{"compound": "unsupported slab model of β-Ga2O3(-201) built from 6 cation layers of the C2/m crystal", "system": "planes indexed in a 12.2 × 3.0 × 5.8 Å lattice, (2×1) surface mesh, loading of 1 H2O/45 Å² on each face", "method": "r²SCAN+rVV10", "remark": "not checked against measurements", "tensile (+) or compressive (−) surface stress along the cell's 6.08 Å axis [N/m]": -0.92, "surface stress perpendicular to the 6.08 Å cell edge (tensile positive) [N/m]": -0.63, "absolute off-diagonal component of the surface stress tensor, with one axis along the 6.08 Å cell edge [N/m]": 0.05}